First-principles data

When a substitutional platinum atom neighboring a sodium interstitial in Si-I (charge state +1) is calculated with r²SCAN (remark: such values missed their lab check; the ground state's spin is unsure; one k-point can split like atoms by about 0.3 eV; the frozen core may make Si's shifts 10 to 20% too large), the Si 2p binding energy shift from the defect-free crystal in the initial-state approximation, for one atom 2.1 Å from the defect centre (lower value of 2 site types at this distance) is -0.10 eV, the initial-state Si 2p core-level shift (CLS, binding-energy scale) from pristine bulk for one atom in the shell 2.1 Å from the defect center, higher in value of the shell's 2 site classes is 0.66 eV, the average initial-state Si 2p core-level shift (CLS, binding-energy scale) from pristine bulk for 2 atoms in the shell 3.1 Å from the defect center, lower in value of the shell's 2 environments is 0.30 eV, the initial-state Si 2p core-level binding energy shift relative to the pristine crystal, averaged over 2 atoms at 3.1 Å from the defect center (higher value of 2 inequivalent site types at that distance) is 0.47 eV, the Si 2p core-electron binding energy shift ΔCEBE referenced to defect-free bulk (initial-state model, mean of 2 atoms at a distance of 3.3 Å from the defect centre) is 0.55 eV and the Si 2p core-electron binding energy shift ΔCEBE referenced to defect-free bulk (initial-state model, mean of 2 atoms at a distance of 3.5 Å from the defect centre) is 0.51 eV.